Computed values

r²SCAN molecular dynamics gives the recoil ejection of O from the surface of initially clean Ru(10-10) with 17.4 O atoms added per nm² (0.92 nm² slab at 0 K, outermost O launched along the outward normal, 2 bonds to substrate Ru) (remark: this method missed its lab check on differences between elements' cohesive energies) a recoil energy threshold of 6.57 eV and a recoil threshold energy normalised by the frozen-atom removal energy of 1.10.
r²SCAN molecular dynamics gives the recoil ejection of H from the surface of GaN(0001), with H on three in four of the top Ga atoms (H knocked outward at 0° to the surface normal, no atom higher, 1 H-Ga bond to the substrate, 1.05 nm² supercell at 0 K) (remark: not checked against measurements) a recoil energy threshold of 3.55 eV and a recoil threshold energy normalised by the frozen-atom removal energy of 1.01.
r²SCAN molecular dynamics predicts that the recoil ejection of Pt from the surface of bare Pt(111) slab (surface-normal outward recoil of the topmost Pt (9 Pt-Pt bonds to the surface), lateral cell 0.80 nm², 0 K) (remark: this method missed its lab check on differences between elements' cohesive energies; r2SCAN probably overstates the slab's magnetism) has a recoil energy threshold of 7.47 eV and a recoil threshold energy normalised by the frozen-atom removal energy of 1.06.
r²SCAN molecular dynamics predicts that the recoil ejection of Al from the surface of restructured form of amorphous Al2O3 with OH (outward normal impulse on the aluminum atom, bound to the surface via 4 oxygen neighbors and recessed 3.04 Å from the highest atom, 1.11 nm² simulation cell at 0 K) (remark: not checked against measurements; it probably comes clear as an ion, and the cost of making it neutral is counted; a learned potential made the glass) has a recoil energy threshold of 20.2 eV and a recoil threshold energy normalised by the frozen-atom removal energy of 1.20.
r²SCAN molecular dynamics gives the recoil ejection of Fe from the surface of bare Fe(100) slab (surface-normal outward recoil of the topmost Fe (9 Fe-Fe bonds to the surface), lateral cell 0.65 nm², 0 K) (remark: this method missed its lab check on differences between elements' cohesive energies) a recoil energy threshold of 5.64 eV and a recoil threshold energy normalised by the frozen-atom removal energy of 1.04.
r²SCAN molecular dynamics predicts that the recoil ejection of Cl from the surface of HCl-modified a-InGaZnO4 (6.0 HCl per nm² added to the bare surface) (Cl bonded to 1 surface Zn atom and 0.59 Å lower than the highest atom, initial velocity along the outward normal, 1.16 nm² supercell, T = 0 K) (remark: not checked against measurements; the fragment may still share charge with the slab where its flight was stopped; a learned potential made the glass) has a recoil energy threshold of 4.98 eV and a recoil threshold energy normalised by the frozen-atom removal energy of 1.05.
r²SCAN molecular dynamics predicts that the recoil ejection of AlCl from the surface of initially bare Al(100), then modified (added Cl: 3.1 per nm²) (kick along the outward normal to the group fragment of 1 Al and 1 Cl as a whole with ligands that it shared with its neighbours, which has 6 Al-Al and 1 Cl-Al bonds to the surface and whose Al lies 3.98 Å below the highest atom, 1.27 nm² cell at 0 K) (remark: this method missed its lab check on differences between elements' cohesive energies; the threshold for a recoil of one of its atoms alone could be quite different) has a recoil energy threshold of 4.24 eV and a recoil threshold energy normalised by the frozen-atom removal energy of 1.28.
r²SCAN molecular dynamics gives the recoil ejection of Cl from the surface of 9.7 nm⁻² geminal-silanol α-quartz SiO2(0001) modified by 4.2 nm⁻² HCl (kick along the outward normal to the Cl atom, which has no covalent bonds to the surface and lies 1.03 Å below the highest atom, 1.44 nm² cell at 0 K) (remark: not checked against measurements; it's an ion on the surface but leaves neutral, so this includes moving an electron; may be off, as the trajectory didn't conserve energy well) an ejection threshold energy, Cl leaving as HCl of 2.04 eV.
r²SCAN molecular dynamics predicts that the recoil ejection of SiBr from the surface of initially bare Si(100), with buckled dimers (p(2×2)), then modified (added Br: 6.8 per nm²) (kick along the outward normal to the group SiBr as a whole, which has 3 Si-Si bonds to the surface and whose Si lies 2.10 Å below the highest atom, 1.18 nm² cell at 0 K) (remark: this method missed its lab check on differences between elements' cohesive energies; a weaker kick already tears the group apart; the threshold for a recoil of one of its atoms alone could be quite different) has a recoil energy threshold of 16.1 eV and a recoil threshold energy normalised by the frozen-atom removal energy of 2.59.
r²SCAN molecular dynamics gives the recoil ejection of GeCl from the surface of p(2×2)-reconstructed Ge(100) slab (initially adsorbate-free, tilted dimers) with Cl added at a surface density of 3.1 nm⁻² (GeCl recoiling as a unit along the outward normal, bound to the surface by 3 Ge–Ge bonds, its Ge initially 2.03 Å below the uppermost atom, 1.28 nm² supercell at 0 K) (remark: this method missed its lab check on differences between elements' cohesive energies; a weaker kick sends it skimming sideways, and might free it in the end; the threshold for a recoil of one of its atoms alone could be quite different) a recoil energy threshold of 5.94 eV and a recoil threshold energy normalised by the frozen-atom removal energy of 1.26.